DFT results

Cu2CrSe4 (P-42m), sheet, 1 layer by rev-vdW-DF2 (remark: doubtful: the gap is so narrow that the bands may be crossed or inverted) => calculated electronic band gap 0.1 eV
layered LiO$_{2}$Rh (R$\bar{3}$m) by DFT-LDA => calculated electronic band gap 1.3 eV
BaHSe$_{2}$Y (P4/mmm) by AM05 => calculated electronic band gap 1.5 eV
CaPPt (P6$_{3}$/mmc), (11$\bar{2}$0)-oriented surface, 6.0 Å slab by GGA-PBEsol => calculated electronic band gap 0.0 eV
YAsSe (Pnma), (010) surface, 3.9 Å film by HSE => calculated electronic band gap 0.8 eV
AuScSn, thin film exposing the (10$\bar{1}$0) face, with a thickness of about 8 Å, orientation given in the ordered crystal's own axes by DFT-LDA => calculated electronic band gap 0.0 eV
CF$_{2}$Ti$_{2}$ MXene by LDA (VWN) => calculated electronic band gap 0.0 eV
NbS$_{2}$Se$_{2}$Sn (C2/m), 2D slab, layer count 1 by SCAN+rVV10 => calculated electronic band gap 0.0 eV